Computed values

formula & space group & theory & theoretical band gap E$_g$ [eV] \\
\hline
Sr$_{24}$Ti$_7$SiO$_{40}$ & I$\bar{4}$m2, no. 119 & r²SCANh & 4.42 \\
ordered Ga$_{0.5}$Al$_{0.5}$N & Pna2$_1$, no. 33 & r²SCAN+rVV10 & 3.59 \\